Simulation summary

Formula; Symmetry; Case; Method; Remark; Result
orthorhombic MgS2; Pnnm, orthorhombic; -; DFT-PBEsol; -; calculated direct band gap 1.835 eV
tetragonal Ta3Li2; I4/mmm, tetragonal; at the lattice parameters of Ta3Cu2; DFT-PBEsol; -; electronic DOS in a window of about ±0.2 eV centered on the Fermi energy 0.613 states/eV per atom
tetragonal MnRh4; I4/m, tetragonal; -; DFT-PBEsol; "not the ground state; without LO-TO splitting"; maximum zone-center phonon frequency (no LO-TO splitting) 236 cm-1
trigonal ZrMoSe3Te; P3m1, trigonal; +1% biaxial strain parallel to (0001); DFT (LDA); -; average volume per atom 23 Å³ per atom
orthorhombic CsKPdI4; Pmmm, orthorhombic; -; HISS; -; CBM effective mass 0.69 m_e
Sn2Ge2Se3Te; Pm; -; r2SCAN+rVV10; -; CBM effective mass 0.41 m_e
tetragonal VAg3Cu2; P4/mmm, tetragonal; -; DFT (LDA); "not the ground state; doubtful"; electronic DOS in a window of about ±0.2 eV centered on the Fermi energy 0.612 states/eV per atom
orthorhombic Cr2Ru3Ir3; Fmmm, orthorhombic; -; DFT-r2SCAN; doubtful; calculated energy gap 0.0 eV
FeAgNi; I4mm; -; PBEsol+SOC; -; "electronic DOS in a window of about ±0.2 eV centered on the Fermi energy 0.967 states/eV per atom; largest single-site spin moment (m_max) 2.682 Bohr magnetons; maximum on-site orbital magnetic moment (absolute value) 0.071 Bohr magnetons"
cubic TiTaMo2; F-43m, cubic; -; HISS+SOC; -; calculated energy gap 0.0 eV
orthorhombic Na2LiO9; Imm2, orthorhombic; -; DFT-PBEsol; -; "electronic DOS in a window of about ±0.4 eV centered on the Fermi energy 0.259 states/eV per atom; modulus of rigidity (Hill average) 13.70 GPa; VRH Young's modulus 35.80 GPa; maximum zone-centre vibrational frequency of the computational cell 1081 cm-1; enthalpy of mixing ΔH_mix from the Imm2 end members LiO3 and NaO3 -5.613 meV/atom; ν_VRH 0.307"
trigonal HfV2Rh9; P-3m1, trigonal; -; optPBE-vdW; -; "electronic DOS in a window of about ±0.4 eV centered on the Fermi energy 0.795 states/eV per atom; enthalpy of mixing ΔH_mix from the Pm-3m end members VRh3 and HfRh3 6.961 meV/atom"
orthorhombic Cu2CdPbS2Te2; Fmm2, orthorhombic; at a pressure of 2 GPa; AM05; -; electronic DOS in a window of about ±0.2 eV centered on the Fermi energy 0.314 states/eV per atom
cubic Er3InO; Pm-3m, cubic; -; DFT-r2SCAN; -; E_form -1.8 eV atom⁻¹
hexagonal BaCaTe2; P63/mmc, hexagonal; -; DFT-r2SCAN; -; "lowest optical phonon frequency at Γ (imaginary shown as negative) 45.17 cm-1; lattice thermal conductivity at 300 K, averaged over x, y and z 3.047 W/(m·K); lattice contribution to the thermal conductivity normal to the c axis at 300 K 2.890 W/(m·K); phonon thermal conductivity along the c-axis at 300 K 3.362 W/(m·K); isotropic average of the lattice thermal conductivity tensor at 300 K in the absence of isotopic disorder 3.104 W/(m·K)"
orthorhombic PtGe; -; +0.75% biaxial strain parallel to (100); DFT-PBEsol; -; "electronic DOS in a window of about ±0.2 eV centered on the Fermi energy 0.260 states/eV per atom; elastic strain energy 1.170 meV/atom; average in-plane normal stress (+ tensile, − compressive) 1.550 GPa"
tetragonal W3Mo3Ru2; P-4m2, tetragonal; -; DFT (LDA); -; electronic DOS in a window of about ±0.2 eV centered on the Fermi energy 1.026 states/eV per atom
monoclinic Ba3SrZn2As2Sb2; Pm, monoclinic; -; DFT-HSE06; -; calculated energy gap 1.0 eV
orthorhombic Ca3YLu2Rh6; Cmmm, orthorhombic; -; vdW-DF-cx; doubtful: it includes the strain energy of another functional's geometry; E_form -0.7 eV atom⁻¹
hexagonal Mo3N; P6322, hexagonal; -; BEEF-vdW; -; E_form -0.1 eV atom⁻¹
LaWO4; Cmmm; -; DFT-PBEsol; -; average volume per atom 14 Å³ per atom
orthorhombic HfV2WN4; Pmm2, orthorhombic; at the lattice parameters of HfNb2WN4; r2SCAN+rVV10; -; electronic DOS in a window of about ±0.2 eV centered on the Fermi energy 0.333 states/eV per atom
hexagonal Ti2HfC; P63/mmc, hexagonal; -; DFT-r2SCAN; -; "crystal density 7.756 g cm⁻³; average nearest-neighbor distance 2.360 Å; a-axis length 3.067 Å; lattice parameter c 15.05 Å; average Hf-site bond length (12 nearest neighbors) 3.101 Å"
orthorhombic Cs3Au2Br; Immm, orthorhombic; at a pressure of 1 GPa; DFT-PBEsol; -; calculated direct band gap 2.511 eV